First-principles data

The point defect Cl_C in TiNbCN in No. 160 (14.3% Cl doping) was studied in DFT (r2SCAN), where its lattice parameter along the a axis equals 3.126 Å, its unit cell dimension c equals 15.38 Å, its average distance from the impurity site to the 6 nearest atoms equals 2.491 Å and its ΔV/V (per-atom volumes) equals 3.989 %.

RbNaH2 in P4/mmm was studied in DFT-PBE, where its calculated VBM–CBM gap equals 2.06 eV.

ZrMoCN in No. 156 was studied in DFT (LDA), where its electronic density of states near the Fermi level (within about 0.2 eV) equals 0.377 states/eV per atom, its Fermi velocity averaged over the Fermi surface equals 3.766 10⁵ m/s, its shear modulus (VRH average) equals 160.7 GPa, its Young's modulus (Voigt–Reuss–Hill average) equals 411.6 GPa, its elastic constant C11 equals 523.9 GPa and its elastic constant C12 equals 220.6 GPa.

Within DFT-PBE, the point defect Si_Ga (site 2 of 4) in Ga4PAs3 in No. 8 (25% Si doping) is found to have a lattice parameter along the a axis of 13.18 Å, a b-axis lattice constant of 4.150 Å, a unit cell dimension c of 6.859 Å, an average distance from the impurity site to the 4 nearest atoms of 2.428 Å and a ΔV/V (per-atom volumes) of 0.273 %.

A two-dimensional structure of BiSbTe3 in No. 160 (N = 2 layers) was studied in hybrid DFT (HSE06) (remark: doubtful), where its ionisation energy equals 5.10 eV.

Within PET-MAD-S 1.6 (machine-learned potential), LiCaMg2 in No. 123 is found to have an E_form of -0.05 eV atom⁻¹.

Within PBE+D3(BJ), a two-dimensional structure of Mo2S3Se in No. 11 (N = 2 layers) is found to have an electron affinity χ of 4.44 eV.

The point defect Bi_Se in 1T-titanium diselenide in No. 164 (1 out of 18) was studied in r2SCAN+D3(BJ), where its electronic density of states near the Fermi level (within about 0.4 eV) equals 0.370 states/eV per atom.

Ba4HfZrPb2O12 in No. 139 was studied in WC (remark: doubtful: it includes the strain energy of another functional's geometry), where its E_form equals -2.67 eV atom⁻¹.

Within SevenNet-0 (machine-learned potential), a neutral O vacancy in GeSiN2O in P21 (30-atom cell, from the pure elements) is found to have a formation energy E_f of 4.96 eV.

Within DFT-PBEsol, HfFe2 in No. 227 is found to have an electronic density of states near the Fermi level (within about 0.4 eV) of 0.880 states/eV per atom, a near-EF spin polarization of -8.34 % and a max. atomic spin moment ms of 1.759 Bohr magnetons.

The point defect Zr_Hf (site 1 of 2) in Hf2VN3 in No. 164 (25% Zr doping) was studied in DFT (r2SCAN), where its lattice parameter along the a axis equals 3.149 Å and its ΔV/V (per-atom volumes) equals 0.634 %.

Within DFT (LDA), a two-dimensional structure of LaYGeI2 in No. 160 (N = 2 layers) (remark: doubtful: the smearing may have much effect on the result) is found to have an ionisation energy of 4.74 eV.

Within DFT-PBE, a sheet of InGaS2 (remark: doubtful) is found to have an electron affinity χ of 4.44 eV.

Sn5GeC6 in No. 157 was studied in PET-OMAD-S+D3(BJ) (machine-learned potential), where its E_form equals 0.66 eV atom⁻¹.

The point defect V_Br⁰ in K2BrCl in No. 123 (supercell size: 32 atoms, reference: pure elements) was studied in DFT-PBEsol, where its formation energy E_f equals 4.21 eV.